Simulation summary

We ran HSE06-D3(BJ)//r2SCAN+rVV10 on the reaction triazole → C2H2N3* + H* (by N-H scission, opening one of the surface's Si-O bonds; triazole = 1,2,4-triazole) on amorphous SiO2 with 4.1 OH/nm² (1.45 nm² cell) (remark: not checked against measurements; one patch of a glass that a learned potential made; the slab has a lower form) and found that its energy of the adsorbed products relative to the separated reactants is -0.07 eV.
When RuO3 on Ru(10-15) is calculated with optB88-vdW//rev-vdW-DF2 (remark: the same calculation in rev-vdW-DF2 missed its lab check), the binding energy to the surface (negative if bound) is -6.30 eV and the energy of formation from Ru(s), H2O(g) and H2(g) is -0.55 eV.
When a Zn atom (bonded to 4 O; 3.49 Å from the defect) at an O vacancy holding two H (charge +2; as one H on metal and a hydroxyl; the missing O was bonded to 1 In, 1 Ga and 2 Zn; nearest metals Ga at 1.9 Å, Zn at 2.0 Å, Zn at 2.2 Å, In at 3.1 Å and Ga at 3.5 Å) in amorphous indium gallium zinc oxide with an atomic ratio of In:Ga:Zn = 1:3:6 is calculated with DFT-r2SCAN (remark: such values missed their lab check; a learned potential made the glass), the electric quadrupole interaction constant C_Q(⁶⁷Zn) is 18.1 MHz and the EFG asymmetry parameter η is 0.33.
We ran DFT-r2SCAN on H interstitial in amorphous In-Zn-O (In:Zn = 2:1) (charge -1, as a hydroxyl whose O is bonded to Zn at 1.90 Å, Zn at 2.18 Å, Zn at 2.30 Å, with the next O 2.11 Å from H) (remark: a learned potential made the glass; this method's wavenumbers just missed their lab check) and found that its O-H stretching frequency in the harmonic approximation is 3600 cm⁻¹, its O–H distance is 0.972 Å and its H Bader charge is 0.57 e.